Calculations on the reaction Mo(CH2CHCH2)Cp(CO)2* → Mo(CH2CHCH)Cp(CO)2* + H* on Mo(110) with optB88-vdW//rev-vdW-DF2 (remark: this method puts whole depositions too far uphill) yield a reaction energy with each species adsorbed separately of -1.14 eV.
Calculations on the reaction [C5H9O2]* + Hf(NMe2)4 → NMe2* + [C5H9O2]Hf(NMe2)3 (Hf(NMe2)4 = tetrakis(dimethylamido)hafnium) at a full inhibitor layer of pivalic acid (bound by tBuCOOH + OH* → C5H9O2* + H2O; 2.8 per nm²), less one molecule per cell, on amorphous SiO$_{2}$ with 4.1 OH per 100 Å² of surface (1.45 nm² surface unit cell) with rev-vdW-DF2//r2SCAN+rVV10 (remark: not checked against measurements; one patch of a glass that a learned potential made; the separated products may be too high; the slab has a lower form) yield a ΔE$_{rxn}$ (separated reactants → separated products) of -0.63 eV.
With rev-vdW-DF2, we obtain for splitting of chemisorbed AlHBr$_{2}$ into adsorbed AlBr$_{2}$ and a hydrogen adatom on Al-terminated Al$_{3}$Ta(110) (remark: this method puts whole depositions too far uphill) a reaction energy with each species adsorbed separately of 0.68 eV.
Calculations on the decomposition of surface-bound CCCHCHCHCHCHO to surface-bound CCCHCHCHCHCO and hydrogen adatom on Cu(111) with optB88-vdW//rev-vdW-DF2 (remark: not checked against measurements) yield a reaction energy with each species adsorbed separately of 0.51 eV.
Calculations on CN* → C* + N* on Co(0001) with r2SCAN+rVV10//rev-vdW-DF2 (remark: not checked against measurements) yield a reaction energy with each species adsorbed separately of 1.23 eV.
Calculations on the reaction CHNH2* → NH2* + CH* on Si-terminated CoSi2(111) with rev-vdW-DF2 (remark: not checked against measurements) yield a reaction energy with each species adsorbed separately of -0.18 eV.
With rev-vdW-DF2//r2SCAN+rVV10, we obtain for the reaction O-H* + MoOF4 → O-MoOF3* + HF on model ruthenium native oxide, disordered RuO$_{2}$ on Ru(0001), OH density 3.8 per nm² (1.57 nm² surface unit cell) (remark: not checked against measurements; its electronic state is in doubt; one patch of a glass that a learned potential made) a reaction energy with the products still adsorbed, referenced to the separated reactants of -0.88 eV, a ΔE$_{rxn}$ (separated reactants → separated products) of -0.51 eV, a reaction energy between isolated reactants and isolated products, surface annealed of -0.76 eV and a byproduct desorption energy, E$_{des}$ of 0.37 eV.
Calculations on the reaction AlHCl* → AlCl* + H* on Ni(111) with optB88-vdW//rev-vdW-DF2 (remark: this method puts whole depositions too far uphill) yield a reaction energy with each species adsorbed separately of -0.81 eV.
Calculations on the reaction SiCl2I* → SiCl2* + I* on Si-terminated tetragonal MoSi2(112) with RPBE//rev-vdW-DF2 (remark: not checked against measurements) yield a reaction energy with each species adsorbed separately of -0.26 eV.
With optB88-vdW//r2SCAN+rVV10, we obtain for the reaction [C6H5N]H* + Ru(EtCp)2 → [C6H5N]Ru(EtCp)* + EtCpH (Ru(EtCp)2 = bis(ethylcyclopentadienyl)ruthenium) at a full inhibitor layer of aniline (bound by aniline + OH* → C6H6N* + H2O; 2.7 per nm²), less one molecule per cell, on amorphous TiO$_{2}$ with 4.1 OH per 100 Å² of surface (1.46 nm² surface unit cell) (remark: not checked against measurements; one patch of a glass that a learned potential made) a reaction energy with the products still adsorbed, referenced to the separated reactants of -0.03 eV.
Calculations on the reaction N-H* + HfCpCl3 → N-Hf(C5H5)Cl2* + HCl (HfCpCl3 = trichloro(cyclopentadienyl)hafnium) at a full inhibitor layer of acetylacetone (enol) (bound by Hacac + NH2* → C5H7O2* + NH3; 3.4 per nm²), less one molecule per cell, on amorphous Si$_{3}$N$_{4}$ with surface densities of 4.3 NH$_{2}$ and 4.3 NH per nm² (1.16 nm² surface unit cell) with ωB97M-V//r2SCAN+rVV10 (remark: not checked against measurements; its edge-sharing tetrahedra may be unusually reactive; one patch of a glass that a learned potential made; the separated products may be too high; the slab has a lower form) yield a ΔE$_{rxn}$ (separated reactants → separated products) of 1.05 eV.
Calculations on the decomposition of surface-bound CH$_{3}$C(CH$_{2}$)(CH$_{3}$)NH$_{2}$ to surface-bound CH$_{3}$C(CH)(CH$_{3}$)NH$_{2}$ and hydrogen adatom on Ir(111) with rev-vdW-DF2 (remark: not checked against measurements) yield a reaction energy with each species adsorbed separately of -0.25 eV.